Simulation summary

Formula, Space group, Case, Theory, Result
InSb, P3m1, "Sn substituting for Sb, 1 in 18", r²SCAN, lattice parameter a 4.620 Å; unit-cell parameter c 7.609 Å; average of the 4 shortest interatomic distances from the doping site 2.787 Å; volumetric strain based on volume per atom -0.110 %
Ga₃Al₄As₇, Imm2, "substitutional tellurium impurity at the arsenic site (site 2 of 4), site fraction 1/14", r²SCAN, lattice parameter a 4.078 Å; unit-cell edge length b 28.25 Å; unit-cell parameter c 5.684 Å; average of the 4 shortest interatomic distances from the doping site 2.693 Å; volumetric strain based on volume per atom 2.444 %